Compound & Case & Method & Remark & Result \\
\hline
the reaction Ru(cymene)(chd)* → Ru(cyclo[C(CH(CH3)2)CHCHC(CH2)CHCH])(chd)* + H* on Ru(0001) precovered with 3.8 NH per nm² & 1.59 nm² cell, chd: 1,3-cyclohexadiene, cymene: p-cymene & RPBE//rev-vdW-DF2 & the reactant is unbound in this method, so this means little & activation barrier from the adsorbed reactant 1.86 eV \\
H/Ge(110) & reaction GeH4(g) + H* → GeH3* + H2(g) (exchange with a surface group; the molecule's Ge atom gives one of its own H atoms to the leaving group, and takes the surface's) at a surface Ge atom, 1.36 nm² cell & ωB97M-V//r²SCAN+rVV10 with a CCSD(T) cluster correction & not checked against measurements & adsorption energy before reaction (negative if bound) -0.17 eV; reaction energy (from the separated reactants to the separated products) -0.39 eV; reaction energy (from the separated reactants to the adsorbed products, before desorption) -0.44 eV; desorption energy of the gaseous product 0.05 eV \\
one Zn atom on free-standing monolayer 1H-MoS2 with Nb in place of one Mo & at the transition state for passing through & r²SCAN+rVV10 & - & shortest Zn-Nb distance 3.02 Å; deformation energy of the sheet 6.26 eV \\
gaseous Os(OH)3 & name: trihydroxoosmium & binary-encounter-Bethe (BEB) theory on Hartree-Fock orbitals with an ωB97M-V threshold & not checked against measurements; Hartree-Fock's electronic state may differ from DFT's & total electron-impact ionization cross section at 70 eV 10.4 Å²; total electron-impact ionization cross section at 100 eV 10.5 Å²; total electron-impact ionization cross section at 200 eV 8.93 Å²; total electron-impact ionization cross section at 500 eV 5.56 Å²; total electron-impact ionization cross section at 1000 eV 3.45 Å² \\